RuNi2Cd (Fm-3m) by MS2 -> near-Fermi-level density of states (DOS, window half-width ≈ 0.2 eV) 0.856 states/eV per atom, mean Fermi velocity ⟨vF⟩ 2.583 10⁵ m/s, spin polarization near the Fermi level -29.88 %, largest atomic spin magnetic moment 1.341 μB
LuNi₂O₄ (C2/m, no. 12) by r2SCAN meta-GGA -> largest atomic spin magnetic moment 1.580 μB
V2CO (R-3m), +2% biaxial strain in the (0001) plane by WC (remark: doubtful: it includes the strain energy of another functional's geometry) -> strain energy 13.49 meV per atom
WSnC₂ (P3m1, no. 156) by DFT (PBE) -> formation energy per atom 0.8 eV per atom
rock-salt GaP (Fm-3m) by optB88-vdW -> near-Fermi-level density of states (DOS, window half-width ≈ 0.2 eV) 0.577 states/eV per atom, mean Fermi velocity ⟨vF⟩ 7.975 10⁵ m/s
TaCu (Pm3̄m, no. 221) by DFT (PBE) (remark: doubtful: it includes the strain energy of another functional's geometry) -> formation energy per atom 0.2 eV per atom
cubic zinc(II) selenide, -1% uniaxial strain parallel to [111] by DFT (PBEsol) (remark: doubtful) -> average high-frequency dielectric constant 7.423, mean long-wavelength refractive index 2.724; vs experimental value: unstrained ZnSe (F-43m): electronic permittivity 6.2; unstrained ZnSe (cubic, F-43m): refractive index 2.6 (single crystal, at 633 nm)
GeSn2N4 (Pm) by DFT (PBEsol) (remark: doubtful) -> directionally averaged hole effective mass (harmonic mean) 1.984 m0